Relaxed structures from a DFT study of HNMe2 adsorbed on GaN(0001), with three Cl for every four top Ga atoms

They can include metastable forms and reference structures, such as a clean host or a free molecule. Learned potentials proposed many of the starting structures, and made any amorphous part.

A slab (C2Cl9Ga48H16N49), relaxed in r2SCAN+rVV10 with the first 57 atoms held:
124
Lattice="11.0056 0 0 -5.5028 9.5311 0 0 0 33" pbc="T T F"
H 1.829 0.009 5
H -0.906 1.589 5
H 1.829 3.167 5
H 7.332 3.187 5
H 4.597 4.766 5
H 7.332 6.345 5
H 1.829 6.364 5
H -0.906 7.943 5
H 1.829 9.522 5
N 7.339 0.003 6.02
N 4.586 1.589 5.954
N 10.085 1.589 6.02
N 1.836 3.18 6.02
N 7.339 3.174 6.02
N -0.917 4.766 5.954
N 4.582 4.766 6.02
N -3.667 6.357 6.02
N 1.836 6.351 6.02
N -0.921 7.943 6.02
N 4.586 7.943 5.954
N -3.667 9.528 6.02
Ga 3.708 0.068 6.603
Ga 0.917 1.589 6.639
Ga 6.341 1.589 6.603
Ga 3.708 3.109 6.603
Ga -1.795 3.245 6.603
Ga 0.838 4.766 6.603
Ga 6.42 4.766 6.639
Ga -1.795 6.286 6.603
Ga 3.708 6.422 6.603
Ga 0.917 7.943 6.639
Ga 6.341 7.943 6.603
Ga 3.708 9.463 6.603
N 3.668 0 8.56
N 9.171 0 8.56
N 0.917 1.589 8.56
N 6.42 1.589 8.56
N -1.834 3.177 8.56
N 3.668 3.177 8.56
N 0.917 4.766 8.56
N 6.42 4.766 8.56
N -1.834 6.354 8.56
N 3.668 6.354 8.56
N -4.586 7.943 8.56
N 0.917 7.943 8.56
Ga 1.834 0 9.198
Ga 7.337 0 9.198
Ga -0.917 1.589 9.198
Ga 4.586 1.589 9.198
Ga 1.834 3.177 9.198
Ga 7.337 3.177 9.198
Ga -0.917 4.766 9.198
Ga 4.586 4.766 9.198
Ga -3.668 6.354 9.198
Ga 1.834 6.354 9.198
Ga -0.917 7.943 9.198
Ga 4.586 7.943 9.198
N 1.842 0 11.146
N 7.313 0.017 11.127
N 4.576 1.578 11.143
N 10.085 1.581 11.145
N 1.829 3.184 11.145
N 7.364 3.2 11.148
N 4.591 4.731 11.148
N -0.904 4.762 11.143
N 1.862 6.368 11.127
N 7.305 6.367 11.149
N -0.919 7.912 11.129
N 4.583 7.955 11.145
Ga 9.139 0.001 11.78
Ga 0.917 1.589 11.781
Ga 6.412 1.626 11.769
Ga 3.654 3.149 11.819
Ga -1.803 3.18 11.822
Ga 0.934 4.795 11.779
Ga 6.42 4.766 11.818
Ga -1.862 6.327 11.776
Ga 3.704 6.341 11.771
Ga 0.917 7.943 11.751
Ga 6.404 7.968 11.822
Ga -1.818 9.501 11.78
N 9.067 0.014 13.726
N 0.916 1.588 13.708
N 6.397 1.673 13.696
N 0.982 4.853 13.721
N -1.897 6.288 13.703
N 3.754 6.329 13.7
N 0.919 7.945 13.677
N -1.793 9.432 13.725
N 3.63 3.101 13.792
N -1.751 3.183 13.795
N 6.418 4.766 13.77
N 6.374 8.01 13.8
Ga 7.226 0.04 14.331
Ga 1.923 6.432 14.33
Ga -0.894 7.825 14.34
Ga 1.869 0.044 14.395
Ga 4.574 1.498 14.434
Ga 10.108 1.54 14.397
Ga 1.778 3.186 14.4
Ga 7.383 3.204 14.398
Ga 4.585 4.709 14.407
Ga 7.293 6.378 14.41
Ga 4.51 7.995 14.435
Ga -0.827 4.8 14.455
Cl 5.974 0.349 16.248
Cl -0.54 6.615 16.247
Cl 2.822 7.362 16.248
Cl 10.429 0.357 16.316
Cl 2.735 0.931 16.308
Cl 0.564 3.528 16.296
Cl 7.795 3.197 16.531
Cl 4.381 4.318 16.536
Cl 7.054 6.728 16.546
H -2.223 4.844 18.493
H -1.298 2.701 18.748
N -1.251 4.793 18.775
H -1.229 6.848 19.162
C -0.987 3.513 19.408
H 0.088 3.41 19.578
C -0.934 5.914 19.642
H 0.146 5.948 19.81
H -1.492 3.387 20.379
H -1.424 5.861 20.628

A slab (C2Cl9Ga48H16N49), relaxed in r2SCAN+rVV10 with the first 57 atoms held:
124
Lattice="11.0056 0 0 -5.5028 9.5311 0 0 0 33" pbc="T T F"
H 1.829 0.009 5
H -0.906 1.589 5
H 1.829 3.167 5
H 7.332 3.187 5
H 4.597 4.766 5
H 7.332 6.345 5
H 1.829 6.364 5
H -0.906 7.943 5
H 1.829 9.522 5
N 7.339 0.003 6.02
N 4.586 1.589 5.954
N 10.085 1.589 6.02
N 1.836 3.18 6.02
N 7.339 3.174 6.02
N -0.917 4.766 5.954
N 4.582 4.766 6.02
N -3.667 6.357 6.02
N 1.836 6.351 6.02
N -0.921 7.943 6.02
N 4.586 7.943 5.954
N -3.667 9.528 6.02
Ga 3.708 0.068 6.603
Ga 0.917 1.589 6.639
Ga 6.341 1.589 6.603
Ga 3.708 3.109 6.603
Ga -1.795 3.245 6.603
Ga 0.838 4.766 6.603
Ga 6.42 4.766 6.639
Ga -1.795 6.286 6.603
Ga 3.708 6.422 6.603
Ga 0.917 7.943 6.639
Ga 6.341 7.943 6.603
Ga 3.708 9.463 6.603
N 3.668 0 8.56
N 9.171 0 8.56
N 0.917 1.589 8.56
N 6.42 1.589 8.56
N -1.834 3.177 8.56
N 3.668 3.177 8.56
N 0.917 4.766 8.56
N 6.42 4.766 8.56
N -1.834 6.354 8.56
N 3.668 6.354 8.56
N -4.586 7.943 8.56
N 0.917 7.943 8.56
Ga 1.834 0 9.198
Ga 7.337 0 9.198
Ga -0.917 1.589 9.198
Ga 4.586 1.589 9.198
Ga 1.834 3.177 9.198
Ga 7.337 3.177 9.198
Ga -0.917 4.766 9.198
Ga 4.586 4.766 9.198
Ga -3.668 6.354 9.198
Ga 1.834 6.354 9.198
Ga -0.917 7.943 9.198
Ga 4.586 7.943 9.198
N 1.844 0.002 11.144
N 7.311 0.017 11.129
N 4.577 1.579 11.144
N 10.085 1.58 11.145
N 1.828 3.185 11.144
N 7.364 3.199 11.148
N 4.592 4.732 11.148
N -0.904 4.762 11.144
N 1.862 6.368 11.129
N 7.306 6.366 11.148
N -0.918 7.912 11.129
N 4.582 7.956 11.144
Ga 9.137 0 11.78
Ga 0.918 1.589 11.779
Ga 6.411 1.627 11.775
Ga 3.654 3.15 11.817
Ga -1.804 3.178 11.819
Ga 0.934 4.795 11.781
Ga 6.421 4.765 11.816
Ga -1.862 6.327 11.774
Ga 3.706 6.343 11.773
Ga 0.918 7.943 11.755
Ga -4.602 7.969 11.817
Ga -1.817 9.501 11.781
N 9.064 0.012 13.726
N 0.918 1.589 13.706
N 6.394 1.677 13.704
N 0.982 4.853 13.726
N -1.896 6.288 13.703
N 3.758 6.332 13.703
N 0.919 7.943 13.684
N -1.79 9.431 13.727
N 3.629 3.104 13.787
N -1.751 3.179 13.79
N 6.421 4.766 13.766
N 6.377 8.014 13.787
Ga 7.224 0.042 14.337
Ga 1.927 6.431 14.338
Ga -0.895 7.823 14.338
Ga 1.87 0.043 14.393
Ga 4.57 1.501 14.444
Ga 10.109 1.536 14.393
Ga 1.779 3.186 14.393
Ga 7.385 3.207 14.409
Ga 4.588 4.709 14.402
Ga -0.832 4.795 14.446
Ga 7.289 6.381 14.402
Ga 4.518 8 14.441
Cl 10.451 0.321 16.296
Cl 6.006 0.35 16.261
Cl 2.759 0.951 16.297
Cl 0.552 3.503 16.296
Cl -0.549 6.61 16.26
Cl 2.816 7.333 16.263
Cl 7.831 3.26 16.535
Cl 4.397 4.283 16.527
Cl 7.031 6.761 16.527
H 4.763 6.313 18.232
H 5.961 8.325 19.028
H 4.186 8.474 18.984
N 4.841 6.502 19.224
H 6.935 6.068 19.428
C 5.015 7.926 19.436
H 5.828 4.679 19.487
C 5.942 5.726 19.768
H 5.006 8.136 20.508
H 5.925 5.789 20.859

A slab (C2Cl9Ga48H16N49), relaxed in r2SCAN+rVV10 with the first 57 atoms held:
124
Lattice="11.0056 0 0 -5.5028 9.5311 0 0 0 33" pbc="T T F"
H 1.829 0.009 5
H -0.906 1.589 5
H 1.829 3.167 5
H 7.332 3.187 5
H 4.597 4.766 5
H 7.332 6.345 5
H 1.829 6.364 5
H -0.906 7.943 5
H 1.829 9.522 5
N 7.339 0.003 6.02
N 4.586 1.589 5.954
N 10.085 1.589 6.02
N 1.836 3.18 6.02
N 7.339 3.174 6.02
N -0.917 4.766 5.954
N 4.582 4.766 6.02
N -3.667 6.357 6.02
N 1.836 6.351 6.02
N -0.921 7.943 6.02
N 4.586 7.943 5.954
N -3.667 9.528 6.02
Ga 3.708 0.068 6.603
Ga 0.917 1.589 6.639
Ga 6.341 1.589 6.603
Ga 3.708 3.109 6.603
Ga -1.795 3.245 6.603
Ga 0.838 4.766 6.603
Ga 6.42 4.766 6.639
Ga -1.795 6.286 6.603
Ga 3.708 6.422 6.603
Ga 0.917 7.943 6.639
Ga 6.341 7.943 6.603
Ga 3.708 9.463 6.603
N 3.668 0 8.56
N 9.171 0 8.56
N 0.917 1.589 8.56
N 6.42 1.589 8.56
N -1.834 3.177 8.56
N 3.668 3.177 8.56
N 0.917 4.766 8.56
N 6.42 4.766 8.56
N -1.834 6.354 8.56
N 3.668 6.354 8.56
N -4.586 7.943 8.56
N 0.917 7.943 8.56
Ga 1.834 0 9.198
Ga 7.337 0 9.198
Ga -0.917 1.589 9.198
Ga 4.586 1.589 9.198
Ga 1.834 3.177 9.198
Ga 7.337 3.177 9.198
Ga -0.917 4.766 9.198
Ga 4.586 4.766 9.198
Ga -3.668 6.354 9.198
Ga 1.834 6.354 9.198
Ga -0.917 7.943 9.198
Ga 4.586 7.943 9.198
N 1.844 0.002 11.144
N 7.311 0.017 11.129
N 4.576 1.579 11.144
N 10.085 1.579 11.145
N 1.828 3.185 11.145
N 7.364 3.198 11.148
N 4.591 4.732 11.148
N -0.903 4.762 11.144
N 1.862 6.368 11.129
N 7.305 6.366 11.147
N -0.919 7.912 11.129
N 4.581 7.956 11.143
Ga 9.137 0 11.781
Ga 0.917 1.589 11.779
Ga 6.411 1.626 11.774
Ga -1.804 3.178 11.818
Ga 3.654 3.15 11.818
Ga 0.935 4.795 11.781
Ga 6.42 4.765 11.816
Ga -1.861 6.328 11.773
Ga 3.706 6.344 11.774
Ga 0.917 7.943 11.755
Ga -4.602 7.969 11.816
Ga -1.817 9.501 11.781
N 9.063 0.012 13.727
N 0.917 1.588 13.706
N 6.393 1.676 13.704
N 0.982 4.853 13.727
N -1.895 6.287 13.701
N 3.758 6.334 13.704
N 0.917 7.942 13.683
N -1.791 9.431 13.726
N 3.629 3.104 13.789
N -1.751 3.179 13.789
N 6.42 4.765 13.766
N 6.377 8.014 13.784
Ga 7.223 0.041 14.338
Ga 1.927 6.432 14.339
Ga -0.896 7.823 14.338
Ga 1.87 0.043 14.392
Ga 4.569 1.5 14.446
Ga 10.109 1.536 14.392
Ga 1.779 3.186 14.393
Ga 7.384 3.206 14.404
Ga 4.587 4.711 14.405
Ga -0.833 4.796 14.445
Ga 7.289 6.382 14.398
Ga 4.519 8.001 14.444
Cl 5.999 0.349 16.259
Cl 10.457 0.302 16.293
Cl 2.76 0.959 16.293
Cl 0.541 3.496 16.295
Cl -0.557 6.605 16.26
Cl 2.805 7.332 16.263
Cl 7.836 3.243 16.532
Cl 4.393 4.298 16.532
Cl 7.033 6.763 16.521
H 6.389 4.719 18.398
H -2.772 6.14 19.246
H 5.909 7.007 19.244
H 4.574 5.835 19.348
H -2.529 4.384 19.404
N 6.46 4.936 19.384
C 7.845 5.218 19.714
C 5.586 6.051 19.694
H -3.06 5.33 20.796
H 5.548 6.195 20.776
